First-principles data

## CsTlO2 [R-3m]
SevenNet-0 (machine-learned potential) results
volume per atom: 19.1 Å^3/atom

## hexagonal AlTa3C2 [P63/mmc, No. 194], +0.5% axial strain in the [0001] direction
PET-OMAD-S (machine-learned potential) results
lowest zone-center optical phonon frequency (negative if imaginary): 46.90 cm-1

## tetragonal ReCs3O4 [I-42m, No. 121]
DFT (PBEsol) results
remark: doubtful
CBM effective mass: 0.94 m_e

## SnGe8C [R3m]
r2SCAN meta-GGA results
calculated VBM–CBM gap: 0.00 eV

## trigonal AlSiO3 [P-31m, No. 162]
DFT (PBEsol) results
E_form: -2.68 eV per atom

## monoclinic TlLi5O4 [P2/m, No. 10]
HSE06 hybrid DFT results
ρ: 5.221 g/cc
average nearest-neighbor distance: 1.950 Å
a-axis length: 5.329 Å
b-axis length: 3.341 Å
c: 5.427 Å
lattice angle β of the conventional cell: 93.94 degrees

## hexagonal ZnAgZr [P-6m2, No. 187]
r2SCAN meta-GGA results
ρ: 8.259 g/cc
average nearest-neighbor distance: 2.738 Å
a-axis length: 4.600 Å
c: 2.901 Å
average Zn-site bond length (3 nearest neighbors): 2.656 Å

## cubic SnAlPd [F-43m, No. 216]
vdW-DF3-opt1 results
DOS within ~0.4 eV of E_F: 0.328 states/eV per atom
highest Γ-point phonon frequency of the simulation cell: 232.7 cm-1

## monoclinic Bi2La2O4SeS [Pm, No. 6]
r2SCAN meta-GGA results
remark: doubtful
hole conductivity effective mass (directional harmonic mean): 1.294 m_e

## cubic Rh [Fm-3m, No. 225]
r2SCAN meta-GGA results
K_0: 283 GPa
experiment: bulk modulus 267 GPa (fcc, 300 K)

## orthorhombic Zn5Zr [Cmmm, No. 65]
HSE06 hybrid DFT results
elastic Debye temperature θ_D: 354.1 K

## VMo3Ga2C2 [P3m1]
DFT-LDA results
remark: doubtful: it includes the strain energy of another functional's geometry
E_form: -0.30 eV per atom

## LaNi2As2 [I4/mmm], -1.5% biaxial strain in the (001) plane
DFT (PBEsol) results
DOS within ~0.2 eV of E_F: 0.485 states/eV per atom
strain-induced change in total energy: 3.573 meV atom⁻¹
avg. in-plane stress (+ = tension): -2.109 GPa

## monoclinic WV2 [C2/m, No. 12]
HSE06 hybrid DFT results
volume per atom: 14.0 Å^3/atom

## tetragonal Al2InBN4 [P-42m, No. 111], P = 2.5 GPa
DFT (PBEsol) results
volume per atom: 10.1 Å^3/atom

## hexagonal HgP2 [P63/mmc, No. 194], P = 4 GPa
vdW-DF results
remark: doubtful: it relaxed to a cell whose proportions differ from the given one's by over 8%
lowest zone-center optical phonon frequency (negative if imaginary): 28.85 cm-1